DFT results

Zr2HfS6 (P-3m1), neutral Hf monovacancy, supercell size: 36 atoms; PBEsol; average nearest-neighbor outward relaxation at the defect site -0.146 Å; maximum host-atom displacement 1.582 Å
ordered Ge2.5Si0.5N4 (Pm), neutral N monovacancy (site 2 of 8), supercell size: 28 atoms; PBEsol; average nearest-neighbor outward relaxation at the defect site -0.086 Å; maximum host-atom displacement 0.221 Å
orthorhombic Ca2Si (Pnma), neutral Ca monovacancy (3-fold site), supercell size: 24 atoms; r2SCAN; average nearest-neighbor outward relaxation at the defect site 0.169 Å; maximum host-atom displacement 0.271 Å
ordered Sn0.25Si0.75C (P3m1), neutral C monovacancy (site 2 of 4), supercell size: 32 atoms; PBEsol; average nearest-neighbor outward relaxation at the defect site -0.060 Å; maximum host-atom displacement 0.121 Å
Pb4SeTe3 (R-3m), neutral Se-on-Te antisite (site 2 of 2), 32-atom cell; LDA; average nearest-neighbor outward relaxation at the defect site -0.099 Å; maximum host-atom displacement 0.105 Å
R-phase FeBiO3, neutral Fe monovacancy, supercell size: 30 atoms; PBE; average nearest-neighbor outward relaxation at the defect site 0.242 Å; maximum host-atom displacement 0.293 Å
tetragonal AuCsCl3 perovskite (I4/mmm), neutral Cl monovacancy (site 1 of 2), supercell size: 30 atoms; PBEsol; average nearest-neighbor outward relaxation at the defect site 0.004 Å; maximum host-atom displacement 0.526 Å
MoWSTe3 (P3m1), neutral Te monovacancy (site 1 of 3), supercell size: 24 atoms; rev-vdW-DF2; average nearest-neighbor outward relaxation at the defect site -0.103 Å; maximum host-atom displacement 0.133 Å